First-principles data

layered hexagonal AlN, O replacing N, substituted fraction x = 1/24; DFT (PBEsol); lattice parameter a 3.312 Å; length of lattice vector c 4.146 Å; avg. dopant–NN distance (5 neighbors) 2.037 Å; change in cell volume per atom 0.794 %